Calculated properties

- AgAuBr2F3 in P-1: DFT (r2SCAN) hole mass (at 3° from a) 0.32 m_e, hole mass (at 13° from [011]) 2.9 m_e, hole mass (at 14° from [01−1]) 21 m_e
- NaPbB5O9 in P21/c: DFT (r2SCAN) hole mass (at 2° from a) 5.4 m_e, hole mass (along b) 10 m_e, hole mass (at 2° from the normal to the ab plane) 19 m_e
- Ba4SnTe5 in I4: r2SCAN+rVV10 hole mass (in the ab plane) 2.9 m_e, hole mass (along c) 0.98 m_e
- Fr2WF7 in C2/c: r2SCAN+U hole mass (along b) 44 m_e
- Na2ZrGeTe4 in P2/m: r2SCAN+rVV10 hole mass (along a) 0.11 m_e, hole mass (along b) 0.40 m_e, hole mass (normal to the ab plane) 0.92 m_e
- C12H12CdN4O5S in P-1: r2SCAN+rVV10 hole mass (at 11° from b) 6.9 m_e, hole mass (at 19° from the normal to the bc plane) 12 m_e
- K2Ca(SO4)2 in R-3m: DFT (r2SCAN) hole mass (in the ab plane) 5.0 m_e, hole mass (along c) 43 m_e
- Ba3Pd2ThO9 in P-3m1: DFT (r2SCAN) hole mass (in the ab plane) 3.5 m_e, hole mass (along c) 6.2 m_e